DFT results

β-Ga2O3 [C2/m], F on O's site next to a vacancy of Ga, on the Ga site with 4 O neighbours at a mean 1.84 Å and the O site with 3 Ga neighbours at a mean 1.91 Å, net spin 3 μB at charge +1 and 2 μB at charge 0, in a metastable form at charge 0 by HSE06 + one-dimensional multiphonon theory (remark: the spin is unsure; from an extrapolated curve; other routes probably dominate; such values missed their lab check badly, and real capture can be far faster) → direct non-radiative multiphonon capture cross-section for electrons at 300 K, defect initially in charge state +1 3.3e-21 cm², direct non-radiative multiphonon capture cross-section for electrons at 150 K, defect initially in charge state +1 3.9e-22 cm², direct non-radiative multiphonon capture cross-section for electrons at 450 K, defect initially in charge state +1 3.5e-20 cm², Cn (300 K, direct multiphonon capture, defect charge q = +1 before capture) 7.4e-14 cm³/s, Eσ for electron capture near 300 K, initial charge state q = +1 0.13 eV
clean (110) surface of rutile-phase GeO₂ following HCl adsorption to a coverage of 1.9 molecules/nm², 1.07 nm² cell by r2SCAN+rVV10 (remark: sensitive to the slab's thickness) → broken backbonds per supercell 0